Computed values

ScRuGa2 (P21/m) / DFT (r2SCAN) / electronic density of states at the Fermi level N(EF): 0.42 per eV per atom
Cs2H2P2O7 (C2/c, No. 15) / DFT (r2SCAN) / 46 component of the elastic stiffness tensor in Voigt notation: 2.4 GPa
NbVB4 (Immm, No. 71) / DFT (r2SCAN) / interband ε2 at 0.5 eV: 126 / interband ε2 at 0.75 eV: 84 / interband ε2 at 1 eV: 62 / interband ε2 at 1.25 eV: 43 / interband ε2 at 1.5 eV: 31 / interband ε2 at 2 eV: 17
LaCoAl3 (Pnma, No. 62) / DFT (r2SCAN) / magnetic moment per atom: 0.00 μB per atom
Li2CeHgSe4 (P2/m, No. 10) / r2SCAN with spin–orbit coupling / spin splitting of the valence band: 0.00 meV / coefficient α of the SOC-induced valence-band spin splitting: 0.00 eV Å / magnitude of the conduction-band spin splitting: 0.00 meV / spin-splitting parameter α of the conduction band: 0.00 eV Å
Y4CrOS6 (Pmn2_1, No. 31) / hybrid DFT (HSE06) / calculated minimum direct energy gap: 2.17 eV
ZrNb2Al5 (I4/mmm) / DFT (r2SCAN) / interband ε2 at 0.5 eV: 56 / interband ε2 at 0.75 eV: 48 / interband ε2 at 1 eV: 31 / interband ε2 at 1.25 eV: 21 / interband ε2 at 1.5 eV: 22 / interband ε2 at 2 eV: 23
Pd4Pt4Ag (I4/mmm, No. 139) / DFT (r2SCAN) / dNN(Pd–Pd): 2.76 angstrom / dNN(Pt–Pt): 2.76 angstrom / NN Pd–Ag separation: 2.78 angstrom